- Cd2ZnS3 (space group Pmn21), neutral S self-interstitial, 24-atom supercell, elemental reference states: optB86b-vdW (remark: doubtful: it includes the strain energy of another functional's geometry) defect formation energy 1.47 eV
- HfMoGe(001) surface (space group Pnma), 12.4 Å thick layer: optB86b-vdW electron work function 4.49 eV
- BaFe2Al9 (space group P6/mmm), Pt-on-Fe substitution, site fraction 1/4: MACE-MPA-0 (machine-learned potential) substitution energy -1.47 eV
- W3MoS5Te3 (space group Pm): HSE06+D3(BJ) (remark: doubtful) calculated widest DOS gap near the Fermi level EF 0.279 eV
- CsAlSe2 (space group C2/c): MACE-MPA-0 (machine-learned potential) (remark: without LO-TO splitting) maximum zone-center phonon frequency (no LO-TO splitting) 404 cm⁻¹
- V2WNi (space group P4/mmm): BEEF-vdW DOS within ~0.4 eV of EF 1.211 states/eV per atom
- BaPbAl4O8 (space group Pm): PBEsol formation energy from the elements -2.84 eV atom⁻¹
- Sc4STe5(100) surface (space group C2/m), 8.4 Å thick layer: MS-B86bl (remark: doubtful: it includes the strain energy of another functional's geometry) surface energy 0.15 J m-2
- FePt2Ni8 (space group C2/m): MACE-MPA-0 (machine-learned potential) V/N 12.0 Å3/atom
- GeSiO4 (space group I-4), Ga substituting for Ge, 1 in 5: r²SCAN net spin magnetisation per cell 1 Bohr magnetons, largest local magnetic moment (spin contribution) 0.151 Bohr magnetons
- HP-Bi2O3, As-on-Bi substitution (3-fold site), site fraction 1/16: r²SCAN a 7.774 Å, c lattice constant 6.098 Å, average nearest-neighbor distance at the 3-coordinate dopant site 1.805 Å, change in average atomic volume -0.539 %
- Ge3Se4 (space group C2/m), (010) surface, 5.6 Å film: HSE06 (remark: doubtful: this k-mesh is coarse for a metal) E_vac − E_CBM 4.28 eV
- Ti2RuAu (space group P4/mmm), Hf-on-Ti substitution, site fraction 1/16: r²SCAN a 3.065 Å, c lattice constant 6.772 Å, average nearest-neighbor distance at the 13-coordinate dopant site 2.931 Å, change in average atomic volume 1.071 %
- Sr2Zn4Ga3Ge (space group C222), In-on-Ga substitution (4-fold site), site fraction 1/9: BEEF-vdW (remark: doubtful: it includes the strain energy of another functional's geometry) substitution energy 0.26 eV
- MgCN2 (space group R-3m), Cr-on-Mg substitution, site fraction 1/16: PBEsol calculated widest DOS gap near the Fermi level EF 1.582 eV, calculated ε(lowest unoccupied) − ε(highest occupied) 0.000 eV
- UIn3 (space group Pm-3m), Ga-on-In substitution, site fraction 1/24: PET-OMat-S (machine-learned potential) substitution energy -0.08 eV
- InGa3AlP5 (space group Imm2): PET-MAD-S 1.6 (machine-learned potential) lowest zone-center optical phonon frequency (negative if imaginary) 64.40 cm⁻¹
- SrPd2P4, (100)-cut slab, ca. 10 Å thick, in the ordered crystal's own setting, outermost P sites occupied by Sb: vdW-DF-cx electron work function 3.90 eV
- ZrNi8Zn3 (space group P3m1), neutral vacant Ni site (site 1 of 4), 36-atom supercell: TASK DOS within ~0.4 eV of EF 0.899 states/eV per atom
- rhombohedral KNbO3, Mn-on-Nb substitution, site fraction 1/7: r²SCAN-L largest local magnetic moment (spin contribution) 2.582 Bohr magnetons
- alpha-As2Te3, Mo-on-As substitution (6-fold site), x_Mo = 8.33%: LC-ωPBE calculated widest DOS gap near the Fermi level EF 4.897 eV, calculated ε(lowest unoccupied) − ε(highest occupied) 4.897 eV, net spin magnetisation per cell 3 Bohr magnetons, largest local magnetic moment (spin contribution) 2.499 Bohr magnetons [measured: undoped As2Te3 (monoclinic, C2/m): band gap 1.0 eV (0 K)]
- AcScTeO6 (space group P312): PBEsol formation energy from the elements -2.57 eV atom⁻¹
- ZrBi(100) surface (space group P4/nmm), 11.9 Å thick layer: LDA (remark: doubtful: it includes the strain energy of another functional's geometry) surface energy 1.45 J m-2
- Nb6Mo (space group C2/m), (100) surface, 15.3 Å film: HSE06 calculated VBM–CBM gap 0.00 eV